Computed values

Q: What does r2SCAN+rVV10 give for a Ge atom occupying a Se lattice site (Ge_Se) in 2H β-GaSe (site fraction 1/16)?
A: The substitution energy is 2.87 eV.

Task: estimate the r2SCAN+SOC result for Ti substituting for Ta (site 2 of 3) in Ta3Nb2VC6 in P3m1 (1 in 12) (remark: doubtful: it includes the strain energy of another functional's geometry).
Answer: substitution energy -1.02 eV

Q: What does AM05 give for a N atom occupying an O lattice site (N_O) (site 1 of 2) in Ca2VO3 in Immm (site fraction 1/24) (remark: doubtful: it includes the strain energy of another functional's geometry)?
A: The substitution energy is 2.91 eV.

Task: estimate the optB88-vdW result for Sn substituting for Si in BaCuAlSi2 in I-4m2 (1 in 10).
Answer: substitution energy 0.12 eV

Q: What does BEEF-vdW give for an Ag atom occupying a Cu lattice site (Ag_Cu) in V2CuAl in P4/mmm (site fraction 1/8)?
A: The substitution energy is 0.93 eV.

Task: estimate the MACE-MPA-0 (machine-learned potential) result for Br substituting for Te (site 3 of 4) in MgCd5Se2Te4 in P3m1 (1 in 12).
Answer: substitution energy -0.22 eV

Q: What does DFT-PBEsol give for a Sn atom occupying a Si lattice site (Sn_Si) (site 1 of 2) in Hf2MoPtSi2 in Pmc21 (site fraction 1/8)?
A: The substitution energy is 1.60 eV.

Task: estimate the optB88-vdW result for a Mg atom occupying a Pt lattice site (Mg_Pt) in L12 Pt3Ag (site fraction 1/24) (remark: doubtful: it includes the strain energy of another functional's geometry).
Answer: substitution energy -1.59 eV